Crystal, Case, Method, Remark, Interlayer shear mode of rigid layers [cm-1], Interlayer breathing mode of rigid layers [cm-1]
bilayer of H-MoSTe (Te-Mo-S from the bottom) on H-MoSTe (S-Mo-Te from the bottom) in AbA BaB stacking, "registry given bottom first, anions in caps", rev-vdW-DF2, not checked against measurements, 21.2, 30.0